First-principles data

At the HSE06 hybrid DFT level, BaAl₂TiO₆ (R3) (R3 chemical order, 67% hetero-pairs) shows an energy relative to the R-3 order with 67% unlike pairs of 0.648 meV/atom.